YIr2Ga5 [Immm]
functional: DFT (r2SCAN)
interband ε2 (0.5 eV): 45
interband ε2 (0.75 eV): 37
interband ε2 (1 eV): 38
interband ε2 (1.25 eV): 30
interband ε2 (1.5 eV): 21
interband ε2 (2 eV): 20

TaPd5Al4 [P4/mmm]
functional: DFT (r2SCAN)
interband ε2 (3 eV): 7.5
interband ε2 (5 eV): 7.1